{"formula": "LiC", "sg": "Immm, orthorhombic", "case": "(1 0 0) slab, 5.4 Å film", "xc": "HSE06@PBE", "electron affinity [eV]": 2.23}
{"formula": "BaSrZrPbO6", "sg": "F-43m", "xc": "PBE", "highest zone-centre vibration of the computed cell [cm⁻¹]": 747.5}
{"formula": "ordered Cd0.6Zn0.4S", "sg": "Cm, monoclinic", "xc": "PBE", "theoretical smallest direct gap [eV]": 1.288}
{"formula": "marcasite FeTe2", "case": "(0 1 0) slab, 15.4 Å film", "xc": "PBE", "remark": "doubtful: it includes the strain energy of another functional's geometry", "surface energy [J/m2]": 0.71}
{"formula": "GeFe2O4", "sg": "I4_1/amd, tetragonal", "case": "Al on the Ge site (Al_Ge), 1 in 4", "xc": "vdW-DF2", "density of states within about 0.4 eV of the Fermi level [states/eV per atom]": 0.432, "spin polarisation near the Fermi level [%]": -98.56, "net spin moment of the cell [μB]": 33, "largest spin moment on one atom [μB]": 3.612}
{"formula": "Ti2NbMoAl12", "sg": "Pmmm, orthorhombic", "case": "Ge on the Al site (Ge_Al) (site 5 of 6), 1 in 24", "xc": "rev-vdW-DF2", "density of states within about 0.4 eV of the Fermi level [states/eV per atom]": 0.294}
{"formula": "α-Ti2O3", "case": "(0001) slab, 7.0 Å film", "xc": "AM05", "density of states within about 0.2 eV of the Fermi level [states/eV per atom]": 1.203}
{"formula": "TaNbN", "sg": "P3m1, trigonal", "case": "(11-20) slab, 7.7 Å film", "xc": "r²SCAN", "work function [eV]": 3.62}
{"formula": "Ag2Ti2SiGe", "sg": "Pmn21", "case": "(100) surface, 3.8 Å film", "xc": "PET-OMat-S (machine-learned potential)", "surface energy [J/m2]": 1.23}
{"formula": "ordered Si0.5Ge0.25Sn0.25", "sg": "R3m, rhombohedral", "case": "(11-20) slab, 6.2 Å film, hydrogen-capped", "xc": "PBE", "ionization energy [eV]": 4.78}
{"formula": "Nb", "sg": "Im-3m", "case": "(111) surface, 4.7 Å film", "xc": "PBEsol", "density of states within about 0.2 eV of the Fermi level [states/eV per atom]": 0.889}
{"formula": "Sr2S3", "sg": "I4_1md, tetragonal", "xc": "PET-OMat-S+D3(BJ) (machine-learned potential)", "volume [Å³/atom]": 24.3}
{"formula": "rock-salt VC", "case": "P on the C site (P_C), 1 in 16", "xc": "PW91", "remark": "doubtful: it includes the strain energy of another functional's geometry", "substitution energy [eV]": 1.20}
{"formula": "PtNiSi2", "sg": "Pmc2_1, orthorhombic", "case": "(0 1 0) slab, 11.7 Å film", "xc": "PET-OMat-S (machine-learned potential)", "surface energy [J/m2]": 1.84}
{"formula": "CdSnP2", "sg": "R3m, rhombohedral", "case": "(11-20) slab, 6.2 Å film", "xc": "vdW-DF-C09", "remark": "doubtful: it includes the strain energy of another functional's geometry", "surface energy [J/m2]": 0.77}
{"formula": "fluorite-type Al2Cu", "sg": "Fm-3m", "case": "Sn substituting for Al, 1 in 16", "xc": "SevenNet-0 (machine-learned potential)", "substitution energy [eV]": 0.56}